{"formula": "clean InN(000-1) surface with indium adatoms in a (2×2) arrangement", "case": "reaction GeH4(g) → GeH3* + H* (dissociative adsorption; GeH3 goes to the In adatom and H to the N rest atom) at an adatom and the nearest rest atom (bare In and bare N), lateral cell area of 1.30 nm²", "xc": "r²SCAN+rVV10", "length of the new Ge-In bond in the product [Å]": 2.58, "length of the new H-N bond in the product [Å]": 1.02}